Simulation summary

Within vdW-DF-cx, Ta substituting for W in Sr2CaWN4 (Pmn21) (1 in 4) (remark: doubtful: it includes the strain energy of another functional's geometry) is found to have a substitution energy of 0.47 eV.
The Cd_Au defect in TiAu4 (No. 12) (substitution level 1/24) was studied in r²SCAN, where its substitution energy equals 0.41 eV.
Within MACE-MPA-0 (machine-learned potential), the Cu_Si defect in C40 CrSi2 (No. 180) (substitution level 1/18) is found to have a substitution energy of 0.88 eV.
Within OFR2, the Pb_Mg defect (next to 3 Mg, 3 Sn and 8 Y) in Mg3Y4Sn (No. 166) (substitution level 1/12) (remark: doubtful: it includes the strain energy of another functional's geometry) is found to have a substitution energy of -1.07 eV.
Within r²SCAN, the Cd_Sr defect in SrCu2O3 (No. 65) (substitution level 1/6) is found to have a substitution energy of 4.48 eV.
Within PBEsol, the Zn_Pt defect (site 2 of 3) in Pt5Al (No. 12) (substitution level 1/30) is found to have a substitution energy of -0.72 eV.
Within r²SCAN, the Ti_Ta defect in TaNbW2 (No. 123) (substitution level 1/8) is found to have a substitution energy of 0.46 eV.
The Ga_Zn defect in ZnBF5 (No. 15) (substitution level 1/4) was studied in PBEsol, where its substitution energy equals 1.41 eV.